Calculated properties

TlHCO2 in Pnna / r2SCAN (remark: without LO-TO splitting) / highest zone-center phonon frequency 2930 cm⁻¹
Pd5AgP in P4/mmm, no. 123 / r2SCAN (remark: without LO-TO splitting) / highest zone-center phonon frequency 317 cm⁻¹
NaNdTiO4 in P4/nmm / r2SCAN (remark: has imaginary modes; without LO-TO splitting) / highest zone-center phonon frequency 906 cm⁻¹
Mg2BN2Cl in Pbca, no. 61 / r2SCAN (remark: without LO-TO splitting) / highest zone-center phonon frequency 1810 cm⁻¹